| crystal | case | theory | remark | E_f + E_m (lowest formation energy, long-range migration barrier), q = +1 [eV] |
|---|---|---|---|---|
| a-In-Zn-O (In:Zn = 1:3) containing an H_i defect | 153-atom sample no. 7, Fermi level at the conduction band minimum, against ½H2 | HSE06 (relaxed in HSE06) | a learned potential made the glass; the activation energy is too high, to judge by measurements | -0.10 |
| a-In-Sn-O (In:Sn = 5:1) containing an H_i defect | 155-atom sample no. 6, Fermi level at the conduction band minimum, against ½H2 | HISS | a learned potential made the glass; the activation energy is too high, to judge by measurements on In-Ga-Zn oxides | 0.03 |
| a-Ga-Zn-O (Ga:Zn = 1:1) containing an H_i defect | 162-atom sample no. 5, Fermi level at the conduction band minimum, against ½H2 | HSE | a learned potential made the glass; the activation energy is too high, to judge by measurements | 0.71 |
| interstitial H in amorphous Ga-Zn oxide (Ga:Zn = 2:1) | 168-atom sample no. 7, Fermi level at the conduction band minimum, against ½H2 | HSE06 (relaxed in HSE06) | a learned potential made the glass; the activation energy is too high, to judge by measurements | 0.74 |
| a-In-Zn-O (In:Zn = 2:1) containing an H_i defect | 168-atom sample no. 7, Fermi level at the conduction band minimum, against ½H2 | HSE06 (relaxed in HSE06) | a learned potential made the glass; the activation energy is too high, to judge by measurements | -0.10 |
| H_i in a-In-Ga-Zn-O (In:Ga:Zn = 2:2:1) | 168-atom sample no. 7, Fermi level at the conduction band minimum, against ½H2 | HISS | a learned potential made the glass; the activation energy is too high, to judge by measurements | 0.53 |
| H_int in a-InGaSnZnO, In:Ga:Sn:Zn = 2:1:1:2 | mean over samples, Fermi level at the conduction band minimum, against ½H2 | DD-PBE0 | a learned potential made the glass; the activation energy is too high, to judge by measurements on In-Ga-Zn oxides | 0.49 |
| H_i in a-In-Sn-Zn-O (In:Sn:Zn = 4:1:1) | 150-atom sample no. 4, Fermi level at the conduction band minimum, against ½H2 | HSE | a learned potential made the glass; the activation energy is too high, to judge by measurements on In-Ga-Zn oxides | -0.19 |
| a-In-Sn-O (In:Sn = 9:1) containing an H_i defect | 153-atom sample no. 2, Fermi level at the conduction band minimum, against ½H2 | HISS | a learned potential made the glass; the activation energy is too high, to judge by measurements on In-Ga-Zn oxides | -0.16 |
| H_i in a-In-Ga-Zn-O (In:Ga:Zn = 1:1:2) | 162-atom sample no. 6, Fermi level at the conduction band minimum, against ½H2 | HISS | a learned potential made the glass; the activation energy is too high, to judge by measurements | 0.48 |
| interstitial H in amorphous SnO2 | 156-atom sample no. 6, Fermi level at the conduction band minimum, against ½H2 | HSE06 (relaxed in HSE06) | a learned potential made the glass; the activation energy is too high, to judge by measurements on In-Ga-Zn oxides | -0.52 |
| H_i in a-In-Ga-Zn-O (In:Ga:Zn = 10:1:1) | mean over samples, Fermi level at the conduction band minimum, against ½H2 | DD-PBE0 | a learned potential made the glass; the activation energy is too high, to judge by measurements | 0.02 |
| a-In-Zn-O (In:Zn = 1:2) containing an H_i defect | 156-atom sample no. 4, Fermi level at the conduction band minimum, against ½H2 | HSE | a learned potential made the glass; the activation energy is too high, to judge by measurements | -0.05 |